First-principles data

r2SCAN gives trigonal magnesium germanium nitride (P3m1, trigonal) an elastic stiffness c33 of 290.5 GPa, an elastic stiffness c44 of 60.36 GPa, a Poisson's ratio from the Hill-averaged bulk and shear moduli of 0.269, an aggregate compressional wave velocity V$_{P}$ of 7.568 km s⁻¹, a polycrystalline shear wave velocity of 4.257 km s⁻¹ and a Debye temperature from elastic constants of 617.2 K.
PBEsol predicts that tetragonal zirconium(IV) silicate (I$\bar{4}$m2, tetragonal) has an elastic stiffness c33 of 323.1 GPa, an elastic stiffness c44 of 43.78 GPa, a Poisson's ratio from the Hill-averaged bulk and shear moduli of 0.358, an aggregate compressional wave velocity V$_{P}$ of 8.021 km s⁻¹, a polycrystalline shear wave velocity of 3.773 km s⁻¹ and a Debye temperature from elastic constants of 561.6 K. Experiment gives ZrSiO4 (metamict zircon) a transverse speed of sound of 4.086 km/s (298 K, metamict, Hill average of single-crystal constants, ultrasonic pulse). Experiment gives ZrSiO4 (zircon, I41/amd) a Poisson's ratio of 0.25 (298 K) and a Debye temperature of 725 K (from elastic constants). Experiment gives ZrSiO4 (zircon, metamict) a longitudinal speed of sound of 8.308 km/s (single crystal, 298 K, metamict (radiation-damaged), Hill average from single-crystal elastic constants, ultrasonic pulse).
PBEsol predicts that trigonal Cu$_{2}$GaScO$_{4}$ (P$\bar{3}$m1, trigonal) has an elastic stiffness c33 of 440.6 GPa, an elastic stiffness c44 of 22.90 GPa, a Poisson's ratio from the Hill-averaged bulk and shear moduli of 0.353, an aggregate compressional wave velocity V$_{P}$ of 6.399 km s⁻¹, a polycrystalline shear wave velocity of 3.052 km s⁻¹ and a Debye temperature from elastic constants of 449.1 K.
PBE predicts that trigonal MoTa$_{2}$ (P$\bar{3}$m1, trigonal) has an elastic stiffness c33 of 268.6 GPa, an elastic stiffness c44 of 77.77 GPa, a Poisson's ratio from the Hill-averaged bulk and shear moduli of 0.370, an aggregate compressional wave velocity V$_{P}$ of 4.545 km s⁻¹, a polycrystalline shear wave velocity of 2.063 km s⁻¹ and a Debye temperature from elastic constants of 267.4 K.
PBE gives tetragonal Sr$_{4}$Hf$_{3}$O$_{10}$ (I4/mmm, tetragonal) an elastic stiffness c33 of 265.3 GPa, an elastic stiffness c44 of 68.16 GPa, a Poisson's ratio from the Hill-averaged bulk and shear moduli of 0.253, an aggregate compressional wave velocity V$_{P}$ of 6.017 km s⁻¹, a polycrystalline shear wave velocity of 3.460 km s⁻¹ and a Debye temperature from elastic constants of 465.8 K.
PBE+D3(BJ) gives trigonal HfSSe (P3m1, trigonal) an elastic stiffness c33 of 41.46 GPa and an elastic stiffness c44 of 7.81 GPa.
PBEsol predicts that CaTi2SnO6 (P4/mmm) has an elastic stiffness c33 of 337.5 GPa and an elastic stiffness c44 of 92.93 GPa.
LDA predicts that wurtzite CdTe (P63mc) has an elastic stiffness c33 of 78.02 GPa, an elastic stiffness c44 of 11.30 GPa, a Poisson's ratio from the Hill-averaged bulk and shear moduli of 0.369, an aggregate compressional wave velocity V$_{P}$ of 3.303 km s⁻¹, a polycrystalline shear wave velocity of 1.503 km s⁻¹ and a Debye temperature from elastic constants of 157.0 K. As measured, CdTe (F-43m) has a longitudinal speed of sound of 3.08 km/s and a Debye temperature of 158 K. As measured, CdTe (zincblende, F-43m) has a Poisson's ratio of 0.41 and a transverse speed of sound of 1.7 km/s (300 K).